First-principles data

When BaSrAlTaO6 (space group F-43m) is calculated with HSE, the calculated minimum direct band gap is 5.25 eV, the density is 7.20 g/cm³ and the formation energy with respect to competing phases is 19 meV atom⁻¹.